Calculated properties

- RbNaH2O2 [Pm], -1% uniaxial strain along [001]: PBEsol elastic strain energy 0.254 meV atom⁻¹, uniaxial stress (tension positive) -0.303 GPa